First-principles data

Ti-O bond breaking by HF(aq) plus H3O⁺(aq) in TiO2 modeled as a Ti(OH)F2-OTi(OH)3 cluster, explicit solvation by 3 extra waters, 1 molar etchant in preassociated form, bond from metal to entering group formed first
functional: r2SCAN-D4/SMD//B3LYP-D4
remark: this method missed its lab check; includes the metal's uptake of water; the metal may hold too few waters; forms with a further bridge, which can be much lower, were left out
ΔG of the product complex vs. separated reactants (25 °C): -53.7 kJ/mol

low quartz (silicon dioxide), nearest-neighbor Al_Si–Ga_Si pair, charge -1, spin 1/2, about C1 symmetry, nucleus: O with 1 Si at 1.58 Å and 1 Al at 1.70 Å, 2.71 Å from the atom with the most spin
functional: PBEsol on HSE06 geometries
¹⁷O isotropic hyperfine coupling constant: -0.92 MHz
¹⁷O anisotropic HFCC A_aniso (A∥ = A_iso + 2A_aniso): -10.0 MHz
¹⁷O quadrupole coupling constant: -3.11 MHz
site spin magnetisation (Voronoi-cell integration): 0.062 electrons